First-principles data

## CuZn2GaTe4 (I-42m)
DFT-r2SCAN results
r2SCAN-calculated ε<sub>inf</sub>: 9.43

## Ba3ZnNb2O9 (P-3m1)
DFT-r2SCAN results
r2SCAN-calculated ε<sub>inf</sub>: 4.73

## OII-HfO<sub>2</sub>
DFT-r2SCAN results
r2SCAN-calculated ε<sub>inf</sub>: 5.32
experimental value: HfO2 (phase not stated): electronic permittivity 4 (refractive index squared)

## AgZn<sub>2</sub>AlSe<sub>4</sub> (No. 82)
DFT-r2SCAN results
r2SCAN-calculated ε<sub>inf</sub>: 6.35

## BaV<sub>2</sub>O<sub>6</sub> (No. 21)
DFT-r2SCAN results
r2SCAN-calculated ε<sub>inf</sub>: 3.60

## Sc<sub>3</sub>AlO<sub>6</sub> (No. 148)
DFT-r2SCAN results
r2SCAN-calculated ε<sub>inf</sub>: 4.01

## Hg2ZnTe3 (Cc)
DFT-r2SCAN results
r2SCAN-calculated ε<sub>inf</sub>: 12.27

## CdHfN<sub>2</sub> (No. 156)
DFT-r2SCAN results
r2SCAN-calculated ε<sub>inf</sub>: 8.19

## AgZnInTe<sub>3</sub> (No. 122)
DFT-r2SCAN results
r2SCAN-calculated ε<sub>inf</sub>: 9.09

## wurtz-stannite Li<sub>2</sub>CdGeO<sub>4</sub>
DFT-r2SCAN results
r2SCAN-calculated ε<sub>inf</sub>: 3.29

## SrGaGeH (No. 156)
DFT-r2SCAN results
r2SCAN-calculated ε<sub>inf</sub>: 13.35

## ordered Ga<sub>1.75</sub>Al<sub>0.25</sub>O<sub>3</sub> (No. 2)
DFT-r2SCAN results
r2SCAN-calculated ε<sub>inf</sub>: 3.66